Computed values

α-cristobalite SiO$_2$(101) slab bearing 4.9 single silanols (≡Si-OH) per square nanometer of surface, band of the Si-O stretch of O bonded to Hf and Si (one mode per cell) at the reacting site after the step O-H* + Hf(MeCp)2Me(OMe) → O-Hf(MeCp)2(OMe)* + CH4, 1.6 nm² cell | rev-vdW-DF2 (remark: the product may have lower forms) | avg. bond length (stretching bonds): 1.610 angstrom